silicon(IV) sulfide [P21/c], calculated at 600 K by r2SCAN+rVV10 → median speed of heat-carrying phonons along the lowest-κ direction 1.4 km/s, median relaxation time of heat-carrying phonons along the lowest-κ direction 6.6 ps
GeAsTe3 [P21/m], calculated at 300 K by r2SCAN+rVV10 → median speed of heat-carrying phonons along the lowest-κ direction 0.95 km/s, median relaxation time of heat-carrying phonons along the lowest-κ direction 10 ps
RbCoCl3 [P63/mmc], at 300 K by r2SCAN+U+rVV10 → median speed of heat-carrying phonons along the lowest-κ direction 1.6 km/s, median relaxation time of heat-carrying phonons along the lowest-κ direction 3.9 ps
Ba2CaAl2P4 [C2/m], calculated at 600 K by r2SCAN+rVV10 → median heat-carrier speed in the most thermally conductive direction 1.8 km/s, median lifetime of heat-carrying phonons along the direction of highest thermal conductivity 3.4 ps